- amorphous SiO2 with 4.1 OH per nm², Mo(CO)6 adsorbed on a full inhibitor layer of butyltrihydroxysilane (bound by Si(nBu)(OH)3 + H* → SiC4H11O2* + H2O; 2.8 per nm²), 1.45 nm² cell, gas at 10 Pa: transition-state theory on rev-vdW-DF2//r2SCAN+rVV10 (remark: not checked against measurements; one patch of a glass that a learned potential made; the slab has a lower form; with estimated vibrations) log10 of the equilibrium fractional coverage by the intact molecule, ignoring reactions (250 °C) -7.8